First-principles data

At the B3LYP-D4/C-PCM with no outer waters level, [Ir(NH3)4(H2O)2]⁴⁺(aq) (octahedral, doublet) shows a shortest bond length from Ir to ammonia of 2.048 Å, a longest bond length from Ir to ammonia of 2.107 Å and an Ir–OH₂ distance of 2.016 Å.